First-principles data

r²SCAN run on 2H-WSe2, nearest-neighbor O_Se–P_Se pair, 2H polytype, experimental lattice constants, charge state -1 (remark: such values missed their lab check, which had only other elements) finished: W 4f binding-energy shift from the defect-free crystal in the initial-state approximation (average of 3 atoms 1.8 Å from the defect center) = -0.35 eV, Se 3d binding-energy shift from the defect-free crystal in the initial-state approximation (average of 6 atoms 3.5 Å from the defect center) = -0.34 eV, Se 3d binding-energy shift from the defect-free crystal in the initial-state approximation (average of 6 atoms 3.8 Å from the defect center) = -0.44 eV